Computed values

crystal	case	method	remark	base-10 logarithm of the oxidized-TiN-to-SiOCH uptake rate ratio at 250 °C	base-10 logarithm of the oxidized-TiN-to-SiOCH uptake rate ratio at 350 °C
TiN(111), with a full layer of O in the places of the next N, and H on one O in three versus methylated amorphous SiO2 (a model of SiOCH), with 2.8 Si-CH3 and 1.4 OH per nm²	initial uptake of bis(ethylcyclopentadienyl)ruthenium after the inhibitor (dimethylamino)trimethylsilane (100 Pa; a full layer wherever it stays), 10 Pa precursor partial pressure	transition-state theory on r²SCAN+rVV10 (no better than guessing on published processes)	this method missed its lab check on sticking probabilities; first steps on ideal surfaces, not a film's selectivity; one patch of a glass that a learned potential made; the slab may have a lower form; this approach missed its lab check on selectivity; uptake on oxidised TiN is rough	9.0	6.9